{"compound": "amorphous indium gallium zinc oxide with an atomic ratio of In:Ga:Zn = 10:1:1", "system": "O atom (neighbours Zn at 1.96 Å (which has 4 O), In at 2.15 Å (5 O), In at 2.27 Å (6 O), In at 2.33 Å (6 O); 2.14 Å from the defect) at an O vacancy (charge +2; the missing O was bonded to 2 In and 2 Zn; nearest metals Zn at 2.2 Å, In at 2.3 Å, In at 2.5 Å, Zn at 2.5 Å and In at 3.4 Å)", "method": "DFT-r2SCAN", "remark": "such values missed their lab check; a learned potential made the glass; the sign means little, as η is near 1", "quadrupole coupling C_Q of ¹⁷O [MHz]": -2.36, "field-gradient asymmetry η": 0.92}
{"compound": "amorphous SnO2", "system": "one triplet O2 molecule", "method": "PBE0-D3(BJ) on r2SCAN+rVV10 geometries", "remark": "not checked against measurements; a learned potential made the glass; the search can miss sites where the gas takes an electron or reacts; in some cells the gas is partly an ion, which semilocal DFT favours, or some of the gas's spin passes to the glass, or a lower path may be missing, or what the saddle joins is unconfirmed, or the barrier is only a lower bound for its path, or the top is approximate, as no saddle converged, or one of the path's saddles is unconfirmed, so the barrier may be too low", "barrier to permeation (highest point of the easiest path through the glass, relative to the free gas, median over 5 cells) [eV]": 4.29, "barrier to diffusion (highest point of the easiest path through the glass, relative to the lowest site, median over 5 cells) [eV]": 3.04}
{"compound": "reaction Ru(EtCp)(dmpd)* → Ru(cyclo[C(CH2CH3)CCHCHCH])(dmpd)* + H* on Ru(10-15) precovered with 1.2 dmpd per nm²", "system": "1.69 nm² cell, dmpd: 2,4-dimethylpentadienyl", "method": "harmonic transition-state theory on RPBE//rev-vdW-DF2", "remark": "may be too fast, as any rise to the separated fragments isn't counted", "log10 of the reaction probability per collision from the gas (300 °C, if the layer doesn't block it)": -24.2}
{"compound": "non-crystalline In-Ga oxide of metal composition In:Ga = 3:1", "system": "O atom (bonded to 4 In; 3.49 Å from the defect) at an O vacancy holding one H (charge +1; as H on metal; the missing O was bonded to 3 In and 1 Ga; nearest metals In at 2.1 Å, In at 2.1 Å, Ga at 2.4 Å, In at 2.6 Å and In at 3.6 Å)", "method": "DFT-r2SCAN", "remark": "such values missed their lab check; a learned potential made the glass", "quadrupole coupling C_Q of ¹⁷O [MHz]": 1.23, "field-gradient asymmetry η": 0.47}
{"compound": "adsorbate-free Ir(111) surface", "system": "ordered monolayer of the carboxylic acid C5H10O2 (R-COOH → RCOO* + ½ H2, R = butyl)", "method": "r2SCAN+rVV10 on rev-vdW-DF2 geometries", "remark": "not checked against measurements; a thicker slab probably binds a little more strongly; a small difference, which magnifies errors", "reaction energy per added molecule (on going from 3.93 to 4.49 per nm², negative if favourable) [eV]": -1.3, "reaction energy per added molecule (on going from 4.49 to 5.24 per nm², negative if favourable) [eV]": -1.1}
{"compound": "silicon carbodiimide nitride", "space_group": "Aea2, no. 41", "system": "Mo_Si defect", "method": "r2SCAN with HSE06 band edges", "remark": "less sure for a partly filled d or f shell; the host's gap may be too narrow", "transition level above valence band (+2/+1) [eV]": 1.00, "transition level below conduction band (+2/+1) [eV]": 4.77, "transition level above valence band (+1/0) [eV]": 2.20, "transition level below conduction band (+1/0) [eV]": 3.57, "transition level above valence band (0/-1) [eV]": 3.84, "transition level below conduction band (0/-1) [eV]": 1.93}
{"compound": "amorphous indium gallium zinc oxide with an atomic ratio of In:Ga:Zn = 5:1:6", "system": "Ga atom (bonded to 4 O at 1.81 to 1.89 Å), defect-free quenched configuration #7", "method": "DFT-r2SCAN", "remark": "such values missed their lab check; a learned potential made the glass", "quadrupole coupling C_Q of ⁷¹Ga [MHz]": -16.7, "field-gradient asymmetry η": 0.74}
{"compound": "amorphous Ga-Zn oxide (Ga:Zn = 1:1)", "system": "O atom (bonded to 1 Ga and 2 Zn; 2.96 Å from the defect) at an O vacancy with one H 2.2 Å away (charge -1; as H on metal; the missing O was bonded to 1 Ga and 3 Zn; the metals nearest to the vacant site are Zn at 1.5 Å, Zn at 1.9 Å, Zn at 2.1 Å, Ga at 2.3 Å and Ga at 3.4 Å)", "method": "LAK on r2SCAN geometries", "remark": "such values missed their lab check; a learned potential made the glass; the structure isn't a minimum in HSE06; metals trap two of the electrons", "quadrupole coupling C_Q of ¹⁷O [MHz]": 4.47}
{"compound": "W_i in amorphous GeSe", "system": "charge q = +1, average of all cells", "method": "DD-PBE0 on r2SCAN geometries", "remark": "not checked against measurements; a learned potential made the glass; a saddle is unconfirmed; a lower path may be missing", "barrier to migrate 10 Å from its lowest site [eV]": 4.13}
{"compound": "OsAl", "space_group": "Pm-3m, no. 221", "system": "bound P–vacancy pair, with the vacancy on the Al site,, P coordinated by 8 Os and 6 Al", "method": "DFT-r2SCAN", "vibrational energy ħω of P in the fixed host (lowest of three modes) [meV]": 32, "vibrational energy ħω of P in the fixed host (middle of three modes) [meV]": 32, "vibrational energy ħω of P in the fixed host (highest of three modes) [meV]": 32}
{"compound": "magnesium atom replacing aluminum at the Σ3 [1-10](112) symmetric tilt grain boundary in RhAl of CsCl type", "system": "lowest-energy site, one solute atom per 0.87 nm²", "method": "DFT-r2SCAN", "shortest Mg-Rh distance from the solute [Å]": 2.64, "shortest Mg-Al distance from the solute [Å]": 3.02, "Bader charge of the Mg solute [e]": 1.61, "Voronoi volume of the Mg solute [Å³]": 14.7}
{"compound": "amorphous In-Ga-Zn oxide (In:Ga:Zn = 1:2:1)", "system": "O atom (bonded to 1 In, 1 Ga and 1 Zn; 3.74 Å from the defect) at interstitial H (charge +1; as a hydroxyl; nearest metals Ga at 2.4 Å, Zn at 2.6 Å, Ga at 2.7 Å, Ga at 3.3 Å and In at 3.4 Å)", "method": "LAK on r2SCAN geometries", "remark": "such values missed their lab check; a learned potential made the glass", "quadrupole coupling C_Q of ¹⁷O [MHz]": 4.31}
{"compound": "α-cristobalite SiO2(101), θ(F) = 4.9 nm⁻²", "system": "etch step (*O)2SiF2 + F(g) → (*O)SiF3 + *O• (F• breaking the Si-O back bond, from the Si side; once the site has reacted with 1 HF), surface unit cell of 1.63 nm²", "method": "transition-state theory on ωB97M-V//r2SCAN+rVV10", "remark": "r2SCAN+rVV10 missed its lab check on barriers; a barrierless path may exist; a structure isn't fully relaxed; semilocal DFT tends to lower or remove radicals' barriers", "log10 of the rate of crossing the barrier in s⁻¹ (from the gas at 1 Torr, per free site, 25 °C)": 3.1, "log10 of the rate of crossing the barrier in s⁻¹ (from the gas at 1 Torr, per free site, 250 °C)": 3.5, "log10 of the rate of crossing the barrier in s⁻¹ (from the gas at 1 Torr, per free site, 600 °C)": 3.8}
{"compound": "non-crystalline In-Ga oxide of metal composition In:Ga = 2:1", "system": "In atom (neighbours O at 2.05, 2.08, 2.16, 2.22 and 2.24 Å; nearest metal Ga at 3.12 Å), defect-free quenched configuration #5", "method": "HSE06 ΔSCF on r2SCAN geometries", "remark": "not checked against measurements; a learned potential made the glass", "core-level In 3d binding-energy shift (relative to its element's mean in the defect-free film) [eV]": 0.23}
{"compound": "tetragonal (P42/nmc) HfO2 co-doped with 6.25 at.% La and 3.12 at.% W (cation basis)", "system": "cell and ions relaxed to zero stress, single Hf29La2WO64 SQS cell", "method": "r2SCAN+rVV10", "remark": "the tetragonal cell is distorted, and is tetragonal only on average", "density [g/cm³]": 10.208, "effective polar phonon frequency [cm-1]": 191}
{"compound": "bare wurtzite ZnO(10-10)", "system": "band of the Mo-O stretch of O bonded to Mo (one mode per cell) at the reacting site after the step MoO2Cl2 → MoO2Cl* + Cl*, 1.3 nm² cell", "method": "r2SCAN+rVV10", "remark": "such values missed their lab check in r2SCAN+rVV10; the product may have lower forms", "harmonic wavenumber [cm-1]": 1039}